First-principles data

[DD-RSH-CAM] rutile TiO2, chromium dopant on a titanium site (remark: less sure for a partly filled d or f shell; a charge may not be stable; this method missed its lab check): transition level above valence band (+2/+1) = 0.04 eV, transition level below conduction band (+2/+1) = 4.04 eV
[r2SCAN] 4H-SiC in No. 186, vacancy–arsenic defect pair (Vac_C–As_Si), at the h site of Si and the k site of C, spin moment 0 μB in charge state +3 and 1 μB in charge state +2 (remark: the pair isn't bound at some charges; this method missed its lab check): transition level above valence band (+3/+2) = 0.31 eV, transition level below conduction band (+3/+2) = 2.30 eV
[r2SCAN with HSE06 band edges] CuAu-ordered GaAlAs2 in No. 115, tungsten dopant on a gallium site, ordered alloy (remark: spin-orbit coupling matters here, and is left out; less sure for a partly filled d or f shell): transition level above valence band (+1/0) = 1.14 eV, transition level below conduction band (+1/0) = 0.71 eV, transition level above valence band (0/-1) = 1.73 eV, transition level below conduction band (0/-1) = 0.12 eV
[rev-vdW-DF2] substitutional Cl on the S sublattice next to an adjacent V_S in the same S sublayer of unsupported monolayer 2H-MoS2 (remark: such values missed their lab check): transition level above valence band (+1/0) = 0.66 eV, transition level below conduction band (+1/0) = 1.07 eV, transition level relative to the vacuum level (+1/0) = -5.50 eV, transition level above valence band (0/-1) = 1.72 eV, transition level below conduction band (0/-1) = 0.01 eV, transition level relative to the vacuum level (0/-1) = -4.44 eV
[HSE06] ferroelectric LiTaO3, molybdenum dopant on a tantalum site (remark: a less sure level; less sure for a partly filled d or f shell; the host's gap is unsure): transition level above valence band (+1/0) = 3.40 eV, transition level below conduction band (+1/0) = 2.08 eV, transition level above valence band (0/-1) = 3.71 eV, transition level below conduction band (0/-1) = 1.78 eV, transition level above valence band (-1/-2) = 4.03 eV, transition level below conduction band (-1/-2) = 1.46 eV
[r2SCAN with HSE06 band edges] HfO2 in Pca21, Au on Hf's site (remark: spin-orbit coupling matters here, and is left out; less sure for a partly filled d or f shell; the host's gap may be too narrow): transition level above valence band (-2/-3) = 3.46 eV, transition level below conduction band (-2/-3) = 2.63 eV
[r2SCAN with HSE06 band edges + a polaron self-interaction correction] bixbyite In2O3, strontium dopant on an indium site, site 8a, first coordination shell 6 × O, average site–O distance 2.18 Å (remark: the host's gap may be too narrow; the carriers probably lie mostly on the host's atoms; this method missed its lab check): transition level above valence band (0/-1) = 0.92 eV, transition level below conduction band (0/-1) = 1.69 eV
[HSE06] HfZrO4 in No. 7, vacancy–gallium defect pair (Vac_O–Ga_Hf), chemically ordered alloy, most stable configuration at every charge state (remark: not checked against measurements): transition level above valence band (+2/+1) = 0.52 eV, pressure coefficient of the transition level's height above the valence band (+2/+1) = -4 meV/GPa, pressure coefficient of the transition level's depth below the conduction band (+2/+1) = 15 meV/GPa
[DD-RSH-CAM] α-As2Se3, aluminum dopant on an arsenic site, site 4e (3 × Se, mean bond length 2.42 Å) (remark: a charge may not be stable; a lower state may be missing): transition level above valence band (0/-2) = 1.95 eV, transition level below conduction band (0/-2) = 0.24 eV
[DD-RSH-CAM] hexagonal La2O3, palladium dopant on a lanthanum site (remark: less sure for a partly filled d or f shell; r2SCAN misplaces the host's 4f levels; the host's gap may be too wide): transition level above valence band (+3/+2) = 1.65 eV, transition level below conduction band (+3/+2) = 4.63 eV, transition level above valence band (+2/-1) = 1.95 eV, transition level below conduction band (+2/-1) = 4.33 eV
[r2SCAN] interstitial Na in porous organosilicate glass (SiCOH) (methyl:Si ratio 2:3), lowest-energy site per supercell, averaged over supercells (remark: not checked against measurements; the glass is a bond-switching model): transition level above valence band (+1/0) = 5.21 eV
[r2SCAN+rVV10 with spin–orbit coupling] single CO-for-Se substitution in freestanding 1L InSe (remark: such values missed their lab check): transition level above valence band (+2/+1) = -0.40 eV, transition level below conduction band (+2/+1) = 2.45 eV, transition level relative to the vacuum level (+2/+1) = -6.64 eV